{"compound": "Ta at the Σ13 (431)[-111] symmetric tilt grain boundary in bcc Mo", "system": "substituting on the most compressed Mo site, one solute atom per 1.01 nm²", "method": "r²SCAN", "remark": "this method missed its lab check", "segregation energy from a substitutional site in bulk Mo (negative if bound) [eV]": 0.48}